Simulation summary

Task: estimate the DFT (r2SCAN) result for an In atom (bonded to 6 O; 3.70 Å from the defect) at an O vacancy holding two H (charge +2; as one H on metal and a hydroxyl; the missing O was bonded to 2 In, 1 Ga and 1 Zn; nearest metals Ga at 1.7 Å, Zn at 2.2 Å, In at 2.3 Å, In at 2.3 Å and In at 3.7 Å) in a-InGaZnO4 (cooling rate 270 K/ps) (remark: not checked against measurements; a learned potential made the glass; without the cell's charged background, about 0.2 eV higher per unit of positive charge; with the core hole its sign may differ).
Answer: ΔE_B(In 1s, initial state) with respect to the pristine-film In average 0.16 eV and In 1s binding energy shift in the initial-state approximation, relative to the same atom without the defect 0.34 eV

Q: What does DFT (r2SCAN) give for an In atom (bonded to 5 O; 2.83 Å from the defect) at interstitial H (charge -1; as H on metal; nearest metals In at 1.8 Å, In at 2.0 Å, In at 2.8 Å, In at 3.2 Å and In at 3.3 Å) in amorphous-phase In2O3 (remark: not checked against measurements; a learned potential made the glass; usually not the lowest form at this charge; without the cell's charged background, about 0.2 eV higher per unit of positive charge; with the core hole its sign may differ)?
A: The ΔE_B(In 1s, initial state) with respect to the pristine-film In average is 0.66 eV and the In 1s binding energy shift in the initial-state approximation, relative to the same atom without the defect is 0.24 eV.